| compound | symmetry | case | functional | result |
|---|---|---|---|---|
| cubic Ti₄MgS₈ | F-43m, No. 216 | - | DFT (r2SCAN) | compression modulus 64 GPa |
| orthorhombic InTb₆Si₂(100) surface | Immm, No. 71 | - | DFT (r2SCAN) | electron work function 3.07 eV |
| orthorhombic Sc₂SeS₂ | Immm, No. 71 | - | hybrid DFT (HSE06) | calculated minimum direct energy gap 2.58 eV |
| tetragonal Al₄Fe₃Mn | P4/mmm, No. 123 | - | DFT (r2SCAN) | crystallographic density D_x 5.26 g/cm³; energy relative to competing phases 6 meV per atom; atomisation energy per atom 4.21 eV per atom; Fermi-level density of states 0.40 per eV per atom |
| orthorhombic Al₁₂Cd₄BaSe₉S₁₂ | Fmm2, No. 42 | - | r²SCAN+rVV10 | net magnetic moment μ 0.00 μ_B/atom |
| Ba2Si | P-62m | (11-21) surface | DFT (r2SCAN) | γ_surf 0.51 J/m² |
| orthorhombic W₄Rb₄O₁₃ | Cmcm, No. 63 | - | DFT (r2SCAN) | average volume per atom 13.8 Å^3/atom |
| monoclinic NbK₃TeS₃ | Pm, No. 6 | - | an optimally tuned hybrid with spin-orbit coupling | calculated electronic band gap 3.08 eV |